DFT results

When rhombohedral HgUBr3 in No. 148 is calculated with r²SCAN+rVV10, the band centre from the valence band top (filled shells, Br 4p) is -4.03 eV.
We ran r²SCAN on orthorhombic BiCu5S4 in No. 59 and found that its band centre from the valence band top (filled shells, S 3p) is -4.36 eV.
We ran r²SCAN on LiLaSbH in P4/nmm and found that its band centre from the valence band top (filled shells, Sb 5p) is -2.23 eV, its electrons per atom (filled shells, H 1s) is 1.1 and its band centre from the valence band top (filled shells, H 1s) is -4.61 eV.
We ran r²SCAN+rVV10 on triclinic Li2PbRuCl8 in No. 2 and found that its band centre from the valence band top (filled shells, Cl 3p) is -2.65 eV.
When RbGaAs in C2/m is calculated with r²SCAN+rVV10, the band centre from the valence band top (filled shells, As 4s) is -10.46 eV, the electrons per atom (filled shells, As 4p) is 4.0 and the band centre from the valence band top (filled shells, As 4p) is -2.43 eV.
We ran r²SCAN+rVV10 on Ba2AlTiTe5 in Cmc21 and found that its band centre from the valence band top (filled shells, Te 5s) is -10.84 eV, its electrons per atom (filled shells, Te 5p) is 4.9 and its band centre from the valence band top (filled shells, Te 5p) is -2.36 eV.
When monoclinic AsSeCl in No. 14 is calculated with r²SCAN+rVV10, the band centre from the valence band top (filled shells, Cl 3p) is -3.19 eV.
We ran r²SCAN+rVV10 on monoclinic Rb3Ca2PaSe6 in No. 12 and found that its band centre from the valence band top (filled shells, Se 4p) is -1.01 eV.
When monoclinic Na3Ba2USe6 in No. 12 is calculated with r²SCAN+rVV10, the band centre from the valence band top (filled shells, Se 4p) is -1.28 eV.
When monoclinic Rb3AsCl6 in No. 14 is calculated with r²SCAN+rVV10, the band centre from the valence band top (filled shells, Cl 3p) is -1.74 eV.
When orthorhombic AlTa4Te6Se2 in No. 44 is calculated with r²SCAN+rVV10, the band centre from the valence band top (filled shells, Te 5p) is -3.17 eV, the electrons per atom (filled shells, Se 4p) is 4.3 and the band centre from the valence band top (filled shells, Se 4p) is -3.70 eV.
We ran r²SCAN+rVV10 on hexagonal K3Sr3GaSb4 in No. 186 and found that its band centre from the valence band top (filled shells, Sb 5s) is -8.45 eV, its electrons per atom (filled shells, Sb 5p) is 4.6 and its band centre from the valence band top (filled shells, Sb 5p) is -1.42 eV.
We ran r²SCAN on monoclinic Li2CdUSe4 in No. 10 and found that its band centre from the valence band top (filled shells, Se 4p) is -2.74 eV.
When K3Bi3SnTe8 in R-3m is calculated with r²SCAN+rVV10, the band centre from the valence band top (filled shells, Sn 5s) is -7.10 eV, the electrons per atom (filled shells, Sn 5p) is 2.2, the electrons per atom (filled shells, Te 5s) is 1.8, the band centre from the valence band top (filled shells, Te 5s) is -10.13 eV, the electrons per atom (filled shells, Te 5p) is 4.6 and the band centre from the valence band top (filled shells, Te 5p) is -1.52 eV.
When monoclinic Mn3Ga2Cl8 in No. 12 is calculated with r²SCAN+U+rVV10, the band centre from the valence band top (filled shells, Cl 3p) is -2.91 eV.
When K2Au2P2Se6 in C2/m is calculated with r²SCAN+rVV10, the band centre from the valence band top (filled shells, Se 4p) is -2.57 eV.
When monoclinic Ba2CrUS6 in No. 12 is calculated with r²SCAN, the band centre from the valence band top (filled shells, U 5f) is -1.00 eV, the electrons per atom (filled shells, S 3p) is 4.8 and the band centre from the valence band top (filled shells, S 3p) is -2.18 eV.
When triclinic BaAu2SiSeS3 in No. 1 is calculated with r²SCAN+rVV10, the band centre from the valence band top (filled shells, Se 4p) is -3.43 eV, the electrons per atom (filled shells, S 3p) is 4.8 and the band centre from the valence band top (filled shells, S 3p) is -3.82 eV.
We ran r²SCAN+rVV10 on orthorhombic Ba2ZnHfSe5 in No. 36 and found that its band centre from the valence band top (filled shells, Se 4p) is -2.00 eV.
We ran r²SCAN+rVV10 on trigonal RbAgSeCl6 in No. 149 and found that its band centre from the valence band top (filled shells, Cl 3p) is -2.42 eV.
When trigonal LiTl2RhCl6 in No. 164 is calculated with r²SCAN+rVV10, the band centre from the valence band top (filled shells, Cl 3p) is -2.61 eV.
When monoclinic Ag3NbBr2Cl6 in No. 12 is calculated with r²SCAN+rVV10, the band centre from the valence band top (filled shells, Cl 3p) is -3.48 eV.
We ran r²SCAN+U on rhombohedral CsCo2PuCl8 in No. 155 and found that its band centre from the valence band top (filled shells, Pu 5f) is -0.85 eV, its electrons per atom (filled shells, Cl 3p) is 5.5 and its band centre from the valence band top (filled shells, Cl 3p) is -2.42 eV.
We ran r²SCAN+rVV10 on rhombohedral RbK2ScI6 in No. 146 and found that its band centre from the valence band top (filled shells, I 5p) is -0.97 eV.
We ran r²SCAN+rVV10 on monoclinic CsTl3Se2 in No. 12 and found that its band centre from the valence band top (filled shells, Se 4p) is -1.88 eV.
We ran r²SCAN+rVV10 on monoclinic Ba3Sb2S7 in No. 15 and found that its band centre from the valence band top (filled shells, S 3p) is -1.86 eV.
When monoclinic BiFe2I8 in No. 8 is calculated with r²SCAN+U+rVV10, the band centre from the valence band top (filled shells, I 5p) is -1.76 eV.
When Tl3Nd2DyS6 in C2/m is calculated with r²SCAN+rVV10, the band centre from the valence band top (filled shells, S 3p) is -2.48 eV.
When monoclinic In7Cr9S24 in No. 8 is calculated with r²SCAN, the band centre from the valence band top (filled shells, S 3p) is -2.93 eV.
When LiTlZnTe2 in C2/m is calculated with r²SCAN+rVV10, the band centre from the valence band top (filled shells, Te 5s) is -10.67 eV, the electrons per atom (filled shells, Te 5p) is 4.9 and the band centre from the valence band top (filled shells, Te 5p) is -1.93 eV.
When orthorhombic Cs3AsSe4 in No. 62 is calculated with r²SCAN+rVV10, the band centre from the valence band top (filled shells, Se 4p) is -1.16 eV.
When ErAsTe in Pnma is calculated with r²SCAN, the band centre from the valence band top (filled shells, Te 5s) is -11.32 eV, the electrons per atom (filled shells, Te 5p) is 4.4 and the band centre from the valence band top (filled shells, Te 5p) is -2.85 eV.